At the optB86b-vdW on r2SCAN geometries level, Zr-site Al in cubic ZrN in Fm-3m (remark: not checked against measurements) shows a solution energy (against bulk Al and bulk Zr) of 2.42 eV.

At the ωB97M-V//ωB97X-D3(BJ) level, gaseous AsF2 (name: arsenic difluoride) shows a change in the cation's energy on relaxing from the neutral's geometry of -0.18 eV and a change in the anion's energy on relaxing from the neutral's geometry of -0.20 eV.

According to scalar-relativistic Hartree-Fock, an isolated pair of neutral Ti and Hg atoms (lowest electronic state found, relative to the separate atoms) (remark: not checked against measurements) has an interaction energy (0.3 Å apart) of 9878.0 eV, an interaction energy (0.35 Å apart) of 6618.2 eV, an interaction energy (0.4 Å apart) of 4537.5 eV, an interaction energy (0.45 Å apart) of 3199.4 eV, an interaction energy (0.5 Å apart) of 2324.3 eV and an interaction energy (0.6 Å apart) of 1301.7 eV.

According to DD-RSH-CAM, Al-site Mg in rhombohedral AlF3 has a distance from the Mg atom to its nearest neighbour, F (charge +1) of 1.76 Å, a displacement of the Mg atom from the lattice site (charge +1) of 0.49 Å, a distance from the Mg atom to its nearest neighbour, F (charge 0) of 1.80 Å, a displacement of the Mg atom from the lattice site (charge 0) of 0.27 Å, a distance from the Mg atom to its nearest neighbour, F (charge -1) of 1.90 Å and a displacement of the Mg atom from the lattice site (charge -1) of 0.00 Å.